Computed values

1. Langmuir–Hinshelwood step H* + Sc(CH₃CH(CH₂)CH₃)Cl₂* → CH₃CH(CH₃)CH₃* + ScCl₂* on Al₃Sc(111) (Al/Sc-terminated): harmonic transition-state theory on RPBE//rev-vdW-DF2 (remark: the saddle is only one stage's, and another may be higher; DFT didn't follow the whole path) log10 of the forward rate constant in s⁻¹ (200 °C, per site at unit coverages) 5.2, log10 of the forward rate constant in s⁻¹ (300 °C, per site at unit coverages) 6.6, log10 of the forward rate constant in s⁻¹ (400 °C, per site at unit coverages) 7.6, log10 of the backward rate constant in s⁻¹ (300 °C, per site at unit coverages) 3.3
2. Al(N(CH₃)₂)2* + TiCl₄* → Al(N(CH₃)₂)2Cl* + TiCl₃* on the Al-terminated γ-TiAl(110) surface: harmonic transition-state theory on rev-vdW-DF2 (remark: this method missed its lab check on barriers; the program warned about an electronic state; close to its periodic image, so may depend on the cell's size; a lower minimum lies just before the saddle) log10 of the forward rate constant in s⁻¹ (200 °C, per site at unit coverages) 8.3, log10 of the forward rate constant in s⁻¹ (300 °C, per site at unit coverages) 9.2, log10 of the forward rate constant in s⁻¹ (400 °C, per site at unit coverages) 9.8
3. *Al(C₂H₅)(CH₃) → *Al(C₂H₅) + *CH₃ on the Al-terminated (110) facet of Al₃Ta: harmonic transition-state theory on optB88-vdW//rev-vdW-DF2 (remark: the same calculation in rev-vdW-DF2 missed its lab check on barriers; the saddle has no imaginary mode on a rigid slab) log10 of the forward rate constant in s⁻¹ (200 °C) 8.0, log10 of the forward rate constant in s⁻¹ (300 °C) 8.7, log10 of the forward rate constant in s⁻¹ (400 °C) 9.2, log10 of the backward rate constant in s⁻¹ (300 °C, per site at unit coverages) 10.6
4. SiHCl(ads) → SiCl(ads) + H(ads) on the Ni(111) surface: harmonic transition-state theory on r2SCAN+rVV10//rev-vdW-DF2 (remark: the same calculation in rev-vdW-DF2 missed its lab check on barriers; the saddle is mainly another motion than the bond's breaking) log10 of the forward rate constant in s⁻¹ (200 °C) 11.0, log10 of the forward rate constant in s⁻¹ (300 °C) 11.2, log10 of the forward rate constant in s⁻¹ (400 °C) 11.4, log10 of the backward rate constant in s⁻¹ (300 °C, per site at unit coverages) 6.1
5. Ti(NH)F* → TiF* + NH* on N/Ti-terminated TiN(100): harmonic transition-state theory on RPBE//rev-vdW-DF2 log10 of the forward rate constant in s⁻¹ (200 °C) -14.5, log10 of the forward rate constant in s⁻¹ (300 °C) -9.7, log10 of the forward rate constant in s⁻¹ (400 °C) -6.3, log10 of the backward rate constant in s⁻¹ (300 °C, per site at unit coverages) 7.4
6. cleavage of hydrogen from surface-bound CH₃CHCH₂N(CH₃)CH₃, with CH₃CHCHN(CH₃)CH₃ and H both staying adsorbed, on θ-CuAl₂(001) terminated by aluminum: harmonic transition-state theory on rev-vdW-DF2 (remark: this method missed its lab check on barriers) log10 of the forward rate constant in s⁻¹ (200 °C) 1.2, log10 of the forward rate constant in s⁻¹ (300 °C) 3.5, log10 of the forward rate constant in s⁻¹ (400 °C) 5.2, log10 of the backward rate constant in s⁻¹ (300 °C, per site at unit coverages) 6.3
7. CH₃N(CH₃)CCH* → N(CH₃)₂* + CHC* on Al/Ni-terminated NiAl(110): harmonic transition-state theory on RPBE//rev-vdW-DF2 log10 of the forward rate constant in s⁻¹ (200 °C) 4.4, log10 of the forward rate constant in s⁻¹ (300 °C) 5.9, log10 of the forward rate constant in s⁻¹ (400 °C) 7.0, log10 of the backward rate constant in s⁻¹ (300 °C, per site at unit coverages) 11.0, log10 of the reaction probability per collision from the gas (300 °C) -0.9
8. H₂(a) → 2 H(a) over Ir(111) predosed with Si to 16.5 atoms/nm², 1.03 nm² surface supercell: harmonic transition-state theory on rev-vdW-DF2 (remark: this method missed its lab check on clean surfaces' barriers; the surface itself rearranges; the layer has a lower arrangement that the search missed; the layer is metastable) log10 of the forward rate constant in s⁻¹ (200 °C) 3.0, log10 of the forward rate constant in s⁻¹ (300 °C) 4.1, log10 of the forward rate constant in s⁻¹ (400 °C) 4.9